Calculated properties

Crystal	Symmetry	System	Theory	Remark	⁴⁷Ti quadrupolar coupling constant [MHz]
rutile titanium dioxide	P4₂/mnm, No. 136	Ni_Ti defect, charge -2, spin 1, about D2h symmetry, nucleus: Ti with 6 O at 1.87 to 2.00 Å, 3.54 Å from the atom with the most spin, mean of 4 alike	r2SCAN on HSE06 geometries	not checked against measurements	-22.8